Crystal & Case & Method & Remark & Binding energy (positive if bound) relative to 2 separate atoms of interstitial F 3.3 Å into the amorphous Si2N2O (Fermi level at the VBM of Si) [eV] \\
\hline
N vacancy with 2 F atoms added near the interface between Si$_{2}$N$_{2}$O and Si(001) & Si side of interface 1, d = 0.2 Å & r2SCAN & one site in one model; the defect moves or rebonds away from this site; not checked against measurements & 5.01 \\